Computed values

We ran LDA (VWN) on the (110) surface plane of AgInIrMg [F-43m] (9.1 Å thin film) and found that its density of electronic states g(E) within roughly 0.2 eV on either side of the Fermi level is 0.394 states/eV per atom.
When the (110) surface plane of CuHf3 [P4/mmm] (11.0 Å thin film) is calculated with r2SCAN, the density of electronic states g(E) within roughly 0.2 eV on either side of the Fermi level is 1.142 states/eV per atom.
When Au2Ga2Y [I4/mmm] is calculated with PBEsol, the density of electronic states g(E) within roughly 0.2 eV on either side of the Fermi level is 0.447 states/eV per atom.
When the (100) surface of D023 MgAg3 [I4/mmm] (10.2 Å film) is calculated with r2SCAN+rVV10 (remark: doubtful), the density of electronic states g(E) within roughly 0.2 eV on either side of the Fermi level is 0.361 states/eV per atom.